Computed values

CsCu₂VS₄ (Pma2, orthorhombic) / r2SCAN+rVV10 / energy required to release solid S 0.93 eV per atom / mass of sulfur liberated in step 1 relative to initial sample mass 9.7 %